Compound	Space group	Case	Functional	Remark	Isotropic component of the germanium-73 hyperfine tensor [MHz]	Anisotropic ⁷³Ge hyperfine coupling constant b (A∥ = a + 2b) [MHz]
rutile germanium oxide	P4_2/mnm	Ge vacancy, charge 0, spin 1, about Cs symmetry, nucleus: Ge with 6 O at 1.78 to 2.13 Å, 2.83 Å from the atom with the most spin	HSE06	a lower, rearranged state exists; the state is in doubt; the ground state is unsure; the isotropic part lacks core polarization	0.52	-0.55
bixbyite In2O3	Ia-3	Ge on In's site next to N on O's site, charge +1, spin 1/2, on the In site with 6 O at a mean 2.18 Å, about C1 symmetry, nucleus: Ge with 5 O at 1.93 to 1.99 Å and 1 N at 1.96 Å, part of the defect, 1.96 Å from the atom with the most spin	HSE06	this charge is never the stable one; the isotropic part lacks core polarization	19.4	0.37